Simulation summary

crystal & symmetry & case & theory & remark & result \\
\hline
pristine Pd(111) & - & C atom (in C2H6N; bonded to 3 H and N; one of 2 alike) of the adsorbed product of the step SiMe3(NMe2) → SiMe3* + NMe2*, surface concentration Γ = 0.95 nm⁻² & r2SCAN ΔSCF on r2SCAN+rVV10 geometries & not checked against measurements; the product may have lower forms & C 1s core-level shift vs. C bound to 3 H and N in gas-phase DMATMS after adding the work function of the adsorbate-free surface -1.02 eV; initial-state C 1s binding-energy shift vs. C bound to 3 H and N in gas-phase (dimethylamino)trimethylsilane, after adding the adsorbate-free substrate's work function 1.63 eV; final-state term of ΔE$_{B}$(C 1s) relative to C bonded to 3 H and N in gaseous (CH3)3SiN(CH3)2 (adsorbate-free work function φ added to the surface E$_{B}$) -2.65 eV \\
Ru at the Σ11 (332)[1-10] symmetric tilt grain boundary in fcc Cu & - & one solute atom per 1.20 nm² & r2SCAN & not checked against measurements & energy change on moving the solute from a substitutional site in bulk Cu to the free-surface site where cleavage leaves it 0.38 eV \\
H$_{2}$O/diamond(111) with 1 ML of H atop the surface C atoms & - & molecular adsorption, coverage 1.14 nm⁻² & HSE06-D3//r2SCAN+rVV10 & not checked against measurements & adsorption energy (negative if bound) -0.11 eV \\
reaction MoCp2* + H* → Mo(Cp)* + CpH* on Mo(110) & - & - & r2SCAN+rVV10//rev-vdW-DF2 & the same calculation in rev-vdW-DF2 missed its lab check; the saddle is only one stage's, and another may be higher; DFT didn't follow the whole path & energy barrier measured from the isolated adsorbed reactants 1.78 eV \\
reaction CH3CH2C* → CH3CHC* + H* on Si-terminated ZrSi2(021) (axes c < a < b) & - & - & RPBE//rev-vdW-DF2 & - & E$_{TS}$ − E$_{IS}$, with the adsorbed reactant as initial state 0.98 eV \\
α-quartz SiO$_{2}$ & #154 & Si-site vacancy ($\mathrm{V_{Si}}$), total magnetic moment 0 μB for q = -2 and 1 μB for q = -3 & HISS & an unsure charge correction & ΔQ (-2/-3) 9.22 amu^½ Å; maximum atomic displacement between charge states -2 and -3 1.43 Å \\
reaction YH$_{2}$(NH$_{2}$)(g) → YH$_{2}$(g) + NH$_{2}$(g) & - & - & PBE0-D3(BJ)//ωB97X-D3(BJ) & not checked against measurements & bond dissociation energy (BDE) at 0 K 4.23 eV \\
gas-phase reaction Al(N(CH3)2)2Br → AlH(N(CH3)2)Br + CH3NCH2 & - & - & optB88-vdW//PBE0-D3(BJ) & the same calculation in ωB97M-V missed its lab check on main-group barriers & Eyring activation enthalpy at 298 K (single step) 152.8 kJ mol⁻¹ \\
the gas-phase reaction In(OEt)3 + H2O → In(OH)(OEt)2 + EtOH & - & - & r2SCAN-D4//PBE0-D3(BJ) & not checked against measurements; the saddle lies below the separated products; the reactants first form a complex; the barrier from the reactants' complex may be much higher & single-step enthalpy of the transition state relative to separated reactants at 298 K -62.8 kJ mol⁻¹ \\
RuAl & Pm-3m & free-standing 1.05 nm thick (110) film, 5 atomic layers, with 7.9 O atoms/nm² adsorbed in an ordered layer on the top face, 300 K, current along [001] & RPBE on rescaled r2SCAN geometries & not checked against measurements; functionals differ widely on its moments & Sharvin conductance per unit width 15.6 G₀/nm; ballistic conductance per unit area 1.13 ×10¹⁵ S/m²; specific ballistic conductance (G/A) divided by its bulk value 0.914; conductivity ratio σ/σ$_{bulk}$ assuming equal, constant relaxation times 0.595; ballistic conductance ratio G/G$_{clean}$ (same crystallographic direction) 1.01 \\
oxygen interstitial near the heterointerface of an amorphous SiO$_{2}$ film on amorphous InGaZnO$_{4}$ & - & 0.4 Å into the amorphous InGaZnO4 from interface 2, bonded to 1 O + 1 Si at charge +1, bonded to 1 Si + 1 Zn at charge -2, Fermi level at the VBM of amorphous InGaZnO4, against O2 molecules & HSE06 & one site in one model; the defect moves or rebonds away from this site; not checked against measurements & formation energy (q = 0) 1.18 eV; formation energy (q = -1) 3.28 eV \\
aqueous conversion of [NbOF3(OH)2]²⁻ (octahedral, singlet) to [NbO2F3]²⁻ (trigonal bipyramidal, singlet) & - & water gained or lost referenced to the liquid & PBE0-D3(BJ)/SMD//B3LYP-D4 with no outer waters & not checked against measurements & standard-state Gibbs free energy change (25 °C) 2.8 kJ mol⁻¹ \\
one Ir atom on suspended single-layer h-BN with a 21.8° tilt GB made of 5-7 rings, B-B bonded & - & - & HSE06+rVV10 on r2SCAN+rVV10 geometries & not checked against measurements & energy barrier for penetration through the sheet from above, measured from the landing site 2.96 eV; through-layer migration barrier for an atom landing on the lower face, relative to its landing site 2.96 eV \\
diamond cubic Si & #227 & interstitial Os ($\mathrm{Os_{i}}$), charge -1, spin 1/2, about D2d symmetry, nucleus: Si with 4 Si at 2.30 to 2.35 Å, 4.77 Å from the atom with the most spin, mean of 4 alike & DD-PBE0 on HSE06 geometries & - & spin-up minus spin-down electron count in the atom's Voronoi cell 0.004 electrons \\
uncovered, distorted (100) face of TaN in its cubic phase & - & F atom (bonded to C; one of 6 alike) of intact adsorbed hexafluoroacetylacetone (enol), surface concentration Γ = 0.65 nm⁻² & RPBE ΔSCF on r2SCAN+rVV10 geometries & its lab check passed, but had no case like this; the thin slab distorts; the surface is metastable, as it has a lower form; the slab is probably too thin, so it may be 0.4 eV off & F 1s core-level binding energy relative to E$_{F}$ (calibrated against one experimental peak) 688.25 eV \\
Ge(100)-(2×1), with one F on each dimer atom & - & etch step (*Ge)GeF3 + HF(g) → *GeH + GeF4(g) (HF breaking the last Ge-Ge back bond; once the site has reacted with 2 F2), 1.28 nm² cell & rev-vdW-DF2//r2SCAN+rVV10 & not checked against measurements & ΔE$_{ads}$ prior to reaction (< 0 when bound) -0.55 eV \\